Tb2ThNi2 [C2/m], interstitial H
functional: BEEF-vdW
remark: 4f moments left out
binding energy for single-H insertion: 0.87 eV
effective volume of one added hydrogen atom: 4.2 Å3
M_tot(host cell + one H atom) − M_tot(host cell): 0.00 Bohr magnetons

rhombohedral CsLaPt4 [R-3m, #166]
functional: r²SCAN+rVV10
net spin moment: 0.0 μB per atom

rhombohedral ThFeH6 [R-3m, #166]
functional: DFT-r2SCAN
net spin moment: 0.0 μB per atom

YSnGe [Cmcm]
functional: DFT-r2SCAN
heat of formation: -0.7 eV atom⁻¹

monoclinic TlYO2(NO3)2 [P2/c, #13]
functional: DFT-HSE06
calculated lowest direct bandgap: 2.94 eV

tetragonal PtPb2 [I4/mcm, #140], (100) face
functional: RPBE
Ea(H2S(g) dissociative adsorption, RPBE): 0.39 eV
RPBE dissociative adsorption energy of H2S (adjacent fragments): 0.05 eV
ETS for H2S dissociation in RPBE: 0.39 eV

monoclinic Na3AlF6
functional: DFT-r2SCAN
heat of formation: -3.4 eV atom⁻¹
experiment: formation enthalpy = -3317 kJ/mol (monoclinic, 298.15 K)

triclinic MgSiO3 [P-1, #2], point defect He_{i}
functional: DFT-r2SCAN
binding energy for single-He insertion: -0.72 eV
effective volume of one added helium atom: 15.1 Å3
M_tot(host cell + one He atom) − M_tot(host cell): 0.00 Bohr magnetons

orthorhombic SmPdAu2 [Pmn2_1, #31]
functional: DFT-r2SCAN
density ρ: 13.84 g cm⁻³
formation energy with respect to competing phases: 16 meV per atom
DOS at EF: 0.30 per eV per atom

tetragonal PrIrGe [P4/nmm, #129]
functional: DFT-r2SCAN
remark: 4f levels left out
calculated energy gap: 0.0 eV

GaAs, doped with 10^17.65 cm⁻³ Zn, grown at 500 °C with anion share 1
functional: r²SCAN
common logarithm of the number of holes per cubic centimeter: 17.59
acceptor ionization energy: 0.0222 eV
log₁₀(solubility/cm⁻³): 19.65
thermodynamic supersaturation: -0.631 eV

neighborite (NaMgF3), ion: Na, by: vacancy
functional: the learned potential PET-MAD (on structures that it relaxed and DFT didn't)
Na vacancy migration barrier from a machine-learned potential: 1.22 eV
ML-potential V_Na diffusion barrier E_mig for transport in all three directions: 1.23 eV

Zn2P2SeS5 [P-1]
functional: HSE06+D3
calculated lowest direct bandgap: 3.33 eV
density ρ: 3.71 g cm⁻³
formation energy with respect to competing phases: 3 meV per atom

Ti/AlP(3 ML)/Si(110)
functional: PBE
energy barrier for electrons: 0.940 eV
log10 of the midgap density of states: 13.43 per eV and cm²
separation work: 2.02 J/m2

tetragonal LaTeCl [P4/nmm, #129]
functional: DFT-r2SCAN
net spin moment: 0.0 μB per atom

monoclinic Li3TcO5 [C2/m, #12]
functional: r²SCAN+rVV10
heat of formation: -1.9 eV atom⁻¹